[r2SCAN+rVV10] Ag2InAlSe4 (I-4): electron DOS mass mde = 0.13 m0, conduction-band effective DOS at 300 K = 1.1e+18 per cm³, E_CB2 − E_CB1 = 1.77 eV, effective mass (holes) = 1.0 m0, m*_DOS,h = 1.5 m0, 300 K effective density of valence-band states NV = 4.5e+19 per cm³